r2SCAN+rVV10 gives the (010) surface of GaAl2P3 (space group Cc) an E_vac − E_CBM (semilocal DFT) of 3.95 eV and a semilocal IP of 5.81 eV.

the study of doping limits (r2SCAN+rVV10, against HSE06's band edges) gives orthorhombic CuRbSe₄ (space group P2₁2₁2₁) an EF − EV at the p-type doping limit of -0.25 eV.